crystal  symmetry  case  theory  remark  result
InBiF6  P3, No. 143  -  DFT-PBEsol  doubtful: it relaxed to a cell whose proportions differ from the given one's by over 8%  formation energy -2.43 eV/atom
In3Au3Ni3Ag  P3m1, No. 156  -  SevenNet-l3i5 (machine-learned potential)  without LO-TO splitting  highest zone-center phonon 217 cm-1
ordered Ta0.25Nb0.75As  P21/m, No. 11  at 3 GPa  DFT-PBEsol  -  volume 17.4 Å³/atom
BaCu2SnS4  I222  -  DFT-HSE06  -  longest distance from Ba to its first shell of neighbours 3.315 Å